At the HSE level, the Ag_Al defect in YAG (YAG) (on the 16a site with 6 O neighbours at a mean 1.92 Å) shows a maximum stable charge state, q_max of 2 e and a lowest thermodynamically stable charge state of -2 e.